Simulation summary

Task: estimate the r²SCAN result for cubic As1 Hf3 Ta1 (space group No. 221).
Answer: enthalpy of formation 0.32 eV atom⁻¹

Task: estimate the HSEsol result for tetragonal Mo1 Pt1 (space group No. 129).
Answer: mean atomic volume 14.9 Å³/atom

Q: What does WC give for cubic Rh1 Zn7 (space group No. 225)?
A: The computed VBM–CBM gap is 0.00 eV.

Task: estimate the r²SCAN+D3(BJ)-ATM result for monoclinic Cs4 Ge1 S6 Si1 (space group No. 8) (remark: doubtful: it includes the strain energy of another functional's geometry).
Answer: enthalpy of formation -1.31 eV atom⁻¹